Sn2Si3 [R3m] / HSE06 / mean atomic volume 26 A^3/atom
HfTi2Ru3Fe3Ge3 [No. 44] / r²SCAN / mean Hf–neighbor distance (8 nearest neighbors) 2.622 Å